Calculated properties

o-hafnium dioxide (Pca2₁), (F_O + Ti_Hf) complex, lowest formation energy configuration for each q; DFT-HSE06 (remark: the supercell may bias an open shell's anisotropy; not checked against measurements); formation energy relative to the unstrained crystal at -1.5% hydrostatic volume strain, charge -1, Fermi energy at the valence band edge 58 meV; formation energy relative to the unstrained crystal at +1.5% hydrostatic volume strain, charge -1, Fermi energy at the valence band edge -56 meV; formation energy at -2% (001) biaxial strain relative to the unstrained crystal, charge state -1, Fermi level at the valence band maximum -4 meV; formation energy at +2% (001) biaxial strain relative to the unstrained crystal, charge state -1, Fermi level at the valence band maximum -54 meV; change in defect formation energy at -1% strain under uniaxial stress along [100], charge state -1, Fermi level at the VBM -19 meV; change in defect formation energy at +1% strain under uniaxial stress along [100], charge state -1, Fermi level at the VBM 16 meV
O⁺ fragment ion production via e⁻ + W(O)H → WH + O⁺ + 2e⁻ in the gas phase; ωB97M-V//ωB97X-D3(BJ) (remark: not checked against measurements); thermochemical threshold at 0 K 20.89 eV
amorphous InGaZnO₄ quenched at 3 K/ps, O atom (bonded to 1 In, 1 Ga and 1 Zn; 2.74 Å from the defect) at interstitial H (charge +1; as a hydroxyl; nearest metals In at 2.6 Å, Zn at 2.6 Å, In at 2.6 Å, Ga at 2.7 Å and Zn at 2.9 Å); HSE06 on r2SCAN geometries (remark: such values missed their lab check; a learned potential made the glass; includes a lasting rearrangement of the glass); oxygen-17 quadrupolar coupling C_Q 5.16 MHz
α-quartz silicon dioxide, Se_O, total magnetic moment 1 μB for q = -1 and 0 μB for q = -2, metastable configuration at q = -1; DFT-r2SCAN (remark: one charge is never the lowest (negative U); such energies were too low in their lab check); classical (Franck-Condon) emission energy for radiative electron capture at charge -1 1.09 eV; E_opt (vertical), electron photoionization to the conduction band from charge -2 2.99 eV; photon energy of vertical emission on hole capture at charge -2, if radiative 3.62 eV; vertical photoionisation energy for hole release from charge state -1 5.52 eV
the gas-phase reaction P(nPr)Cl2 → PCl2 + nPr; ωB97M-V//PBE0-D3(BJ); bond dissociation energy at 298 K (as an enthalpy) 291.0 kJ mol⁻¹; Gibbs energy change on reaction at 298 K and 1 bar 235 kJ mol⁻¹; Gibbs energy change on reaction at 500 K and 1 bar 195 kJ mol⁻¹; Gibbs energy change on reaction at 700 K and 1 bar 156 kJ mol⁻¹
Ir_3 on H-terminated Si(100)-(2×1), one H per dimer atom, putative global minimum, including any reaction with the surface; r2SCAN+rVV10 (remark: may include a change of the surface itself; it reacts with the surface, and a lower structure may well be missing); shortest Ir-Ir bond length in the cluster 2.86 angstrom; shortest bond length to surface H 1.57 angstrom; ms of the cluster (Hirshfeld, net) 0.0 μ_B; metal–support adhesion energy of the whole cluster, with the free cluster held in its adsorbed shape (positive if bound) 14.64 eV
clean (0001) surface of ruthenium, N atom (bonded to 3 C, and to Ru of the surface) of intact adsorbed NMe3, surface coverage 0.99 nm⁻²; r2SCAN+rVV10; nitrogen–carbon bond length 1.48 angstrom; N(adsorbate)-Ru(surface) bond distance 2.29 angstrom; vertical position with respect to the top non-H surface atom prior to adsorption 2.4 angstrom
P at the grain boundary of a Σ3 (110) twist bicrystal of bcc Mo, substitutional at Mo site, 4.75 solute atoms/nm²; PBEsol + Landauer transport (remark: the same calculation in r2SCAN missed its lab check on pure metals' clean boundaries; the solute changed the boundary's structure; may not be converged); excess specific resistance relative to the clean boundary 0.163 fΩ m²; Sharvin-corrected specific resistance 0.904 fΩ m²; 1 − T̄ (T̄ = mean electron transmission probability) 52.0 %; G/A (Landauer) 0.5751 ×10¹⁵ S/m²
CH₂CHOH/Ni(111); optB88-vdW//rev-vdW-DF2 (remark: the same calculation in rev-vdW-DF2 missed its lab check); adsorption energy E_ads (negative = bound) -0.99 eV; energy of formation from CH₄(g), H₂O(g) and H₂(g) 1.92 eV
hydroxylated α-Al2O3(0001), with 15.3 bridging OH per nm², surface O atom (bonded to H and Al, and to W of the adsorbate; donating an H bond to O; 0.5 Å above the adsorbate-free surface's top heavy atom) beside intact adsorbed WF6, coverage 0.73 per nm²; r2SCAN ΔSCF on r2SCAN+rVV10 geometries (remark: its lab check passed, but had no case like this; a bond of the surface opens); oxygen 1s ionisation energy referred to the adsorbate-free surface's vacuum level after calibration against a single measured line 536.55 eV; O 1s relative binding energy (substrate line set to zero) 2.31 eV; O 1s BE shift from the substrate line (initial-state part only) 2.45 eV; O 1s XPS shift due to final-state effects, measured from the substrate's own peak -0.14 eV
aqueous cleavage of the Ge-N bond of Ge(OH)3-NHGeH3 (a cluster model of germanium oxynitride) by acid hydrolysis with H3O⁺, microsolvated by 3 extra waters, 1 mol/L etchant, associative route; ωB97M-V/C-PCM//B3LYP-D4 (remark: this method missed its lab check; the change with temperature is unreliable); log10 of the reaction rate per bond in 1/s from the Eyring equation at 80 °C with 1 M etchant 4.7; log10 of the reaction rate per bond in 1/s from the Eyring equation at 160 °C with 1 M etchant 4.1
Al_Zr–V_O complex at the 180° (100) domain wall in orthorhombic Pca2_1 ZrO₂, tetragonal mode preserved across the wall, polar layers in registry, charge state +1, defect pair at (0, 0, 0) and (0.25, -0.25, 0.25) in the nonpolar parent cell, 3-fold coordinated O site, one pair per 51 Å² of wall, wall motion with O remaining inside its cation tetrahedron; PBEsol on r2SCAN+rVV10 geometries (remark: not checked against measurements; the defect partly reverses its neighbours; the wall slides freely from some places; the fixed cell favours places midway through a step; depends on the cell's width; only estimated from the clean wall's barrier; uncorrected for its images' field, which can attract the wall); largest overall uphill energy for the domain wall to get past the defect, easier of the two directions 0.383 eV; overall energy barrier for the domain wall to pass the defect, harder direction 0.611 eV
gas-phase bond fission of LaBr₃ yielding LaBr₂ + Br; B2GP-PLYP-D3(BJ)//ωB97X-D3(BJ) (remark: not checked against measurements); ΔE_diss(0 K) 4.63 eV
aqueous cleavage of the Si-C bond of Si(OH)3-C≡CH (a cluster model of a low-k film, as made or after a plasma) by OH⁻, microsolvated by 3 extra waters, 1 mol/L etchant, associative route; PBE0-D3(BJ)/SMD//B3LYP-D4 (remark: this method missed its lab check); ΔG‡ at 25 °C (maximum rise in G from the reactants or any prior minimum) 64.0 kJ mol⁻¹; log10 of the reaction rate per bond in 1/s from the Eyring equation at 25 °C with 1 M etchant 1.6
bond scission of adsorbed CH₂C(O)CHC(C)O that gives CH₂C(O)CHCC* and O* on cobalt (0001); rev-vdW-DF2; length of the breaking C-O bond in the transition state 1.89 angstrom; TS imaginary mode frequency with a frozen slab (absolute value) 430 cm^-1; net Bader charge of the adsorbate at the transition state -2.03 e; zero-point vibrational energy correction to the forward reaction barrier -0.08 eV
diamond-cubic germanium, Geᵢ, at the measured lattice, charge +1, spin 1/2, about Cs symmetry, nucleus: Ge with 5 Ge at 2.41 to 2.82 Å, 5.13 Å from the atom with the most spin; DD-PBE0 on HSE06 geometries (remark: this charge is never the stable one; the isotropic part lacks core polarization); isotropic component of the germanium-73 hyperfine tensor -16.5 MHz; b(⁷³Ge) (hyperfine tensor with A∥ = a + 2b) -1.88 MHz
TiSi2 (Fddd), interstitial Ti, with a the shortest axis and c the longest; RPBE + defect scattering theory (remark: not checked against measurements; a host atom left its site as it relaxed); orientationally averaged specific residual resistivity (dilute limit) 24.3 μΩ cm per at.%
an isolated pair of neutral P and Sr atoms, lowest electronic state found, relative to the separate atoms; scalar-relativistic CCSD(T) (remark: not checked against measurements); V(r = 0.2 Å) 10595.3 eV; V(r = 0.25 Å) 6513.2 eV; V(r = 0.3 Å) 4242.7 eV; V(r = 0.35 Å) 2920.1 eV; V(r = 0.4 Å) 2107.2 eV; V(r = 0.45 Å) 1560.4 eV
reactant complex of the gas-phase reaction NH3 + Si(OH)3(Si(OH)3) → SiH(OH)3 + Si(OH)3(NH2), singlet; second reactant: a molecular model of an oxygen vacancy, which is an Si-Si bond; surface modeled: silica; PBE0-D3(BJ)//ωB97X-D3(BJ) (remark: not checked against measurements); enthalpy at 298 K with respect to the infinitely separated reactants -45.1 kJ mol⁻¹
Rh-on-Rh(111) thermal ALD (Rh(hfac)(CO)₂ → NH₃), doses: 10 Pa for 2 s then 100 Pa for 10 s, with 5 s purges, hfac: hexafluoroacetylacetonate; a mean-field microkinetic model on optB88-vdW//rev-vdW-DF2 (worse than guessing on published processes) (remark: this model missed its lab check; the model has no sink for the precursor's carbon, so any that stays limits growth; self-limited growth, with solid C favoured); net Rh GPC at 300 °C 1.4 atoms/nm²
4H-carborundum, Moᵢ; r2SCAN with HSE06 band edges (remark: a lower state may be missing; a charge may not be stable); highest stable charge state 4 e
aqueous cleavage of the Si-N bond of Si(OSi(OH)3)(OH)2-NHSiH3 (a cluster model of nitride with silica on it) by HF2⁻, microsolvated by 3 extra waters, 1 mol/L etchant, associative route; ωB97M-V/SMD//B3LYP-D4 (remark: this method missed its lab check; ωB97M-V's Si-N barriers are far below those from measured etch rates); gas-phase electronic contribution to ΔG‡ at 25 °C -89.7 kJ mol⁻¹; continuum solvation correction ΔΔG_solv to the free-energy barrier at 25 °C 53.2 kJ mol⁻¹; ΔZPE‡ at 25 °C 11.4 kJ mol⁻¹; thermal contribution to the activation enthalpy (excluding zero-point energy) at 25 °C -7.3 kJ mol⁻¹; entropy correction (-TΔS) to the Gibbs activation energy at 25 °C 71.9 kJ mol⁻¹
zinc blende Al0.67Sc0.33N with O on 6.25% of the anion sites and compensating vacancies on 2.08% of the cation sites, stress-free, one quasi-random Al31Sc16N45O3 cell; HSE06 on r2SCAN+rVV10 geometries (remark: this method missed its lab check); theoretical bandgap energy (counting any defect levels) 3.06 eV
aqueous ligand substitution [TaO(OH)₃(H₂O)₂] + C₆H₆O → [Ta(C₆H₅O)(OH)₄(H₂O)] + H₂O, ligand, in any protonation state: phenolate; ωB97M-V/SMD//B3LYP-D4 with 12 explicit outer waters plus a DLPNO-CCSD(T) correction found without them (remark: not checked against measurements, and ωB97M-V/SMD's mean absolute error on binding constants is 1.8 log units); log K at 25 °C -1.6
pristine wurtzite ZnO(10-10), reaction ZnCl2(NMe3)2* + 2 H* (on O) → Zn vacancy holding 2 H + ZnCl2(NMe3)2(g) at a top Zn atom (originally bonded to 3 O), surface area of 1.34 nm² per cell; RPBE//r2SCAN+rVV10 (remark: not checked against measurements; a state may be metastable); ΔE_des of the etch product 0.52 eV